Hf2ZrNi [Pnma, #62], (100) facet, film thickness 8.8 Å by BEEF-vdW → calculated VBM–CBM gap 0.00 eV
CsRb3Cd2Sn2 [Pm, #6], neutral Rb vacancy defect (site 1 of 3), pure-element reservoirs, 32-atom supercell by TM (remark: doubtful: it includes the strain energy of another functional's geometry) → energy of formation 1.32 eV
MoIr3 [P63/mmc], (0001) surface, 4.4 Å film by r2SCAN+SOC → vacuum work function 5.21 eV
HfSe2, Te substituting for Se in a sheet, 1 in 32 by HISS → E_vac − E_CBM 4.80 eV